orthorhombic GaMnLa (#38)
functional: DFT-PBE
formation energy: -0.22 eV atom⁻¹

tetragonal ZnKSb$_2$ (#129)
functional: r2SCAN+rVV10
energy relative to the most stable decomposition products: 57 meV atom⁻¹
density of states at the Fermi level: 0.27 per eV per atom

rhombohedral GaNi$_3$Li$_4$Ge$_2$ (#160)
functional: the RPA on formation and cohesion (on PBEsol's orbitals)
energy of formation from the elements within the RPA: -0.36 eV atom⁻¹

cubic BiLi$_2$K (#225)
functional: r2SCAN+rVV10
formation energy: -0.55 eV atom⁻¹

cubic FeNi$_2$O$_4$ (#227)
functional: DFT-r2SCAN
calculated density: 5.73 g cm⁻³
energy relative to the most stable decomposition products: -11 meV atom⁻¹
cohesion energy: 4.98 eV atom⁻¹
density of states at the Fermi level: 0.37 per eV per atom

tetragonal CoO (#136)
functional: r2SCAN+U
largest atomic magnetic moment: 2.45 Bohr magnetons
magnetisation μ$_{0M}$: 0.00 T
FM stabilisation energy against the most favourable competing order: -52 meV per magnetic atom
measured: CoO (Fm-3m): ordered moment = 3.8 μB (for Co, bulk)

monoclinic WLuSr$_2$O$_6$ (#12)
functional: r2SCAN+U
V/N: 13.7 A^3/atom

CsKLu2O4 (P2/m)
functional: r2SCAN+rVV10
calculated E$_g$^dir: 3.24 eV

orthorhombic Au$_2$YbNa (#63)
functional: DFT-PBE
V/N: 23.4 A^3/atom

cubic RuReTa$_2$ (#225)
functional: DFT-PBE
bulk modulus B$_0$: 269 GPa

hexagonal AcRbS$_2$ (#194)
functional: HSE06 with spin-orbit coupling
calculated band-gap energy: 3.76 eV

hexagonal Ga$_3$Sc$_2$Fe$_3$Se$_{12}$ (#173)
functional: DFT-r2SCAN
calculated density: 4.68 g cm⁻³
cohesion energy: 3.88 eV atom⁻¹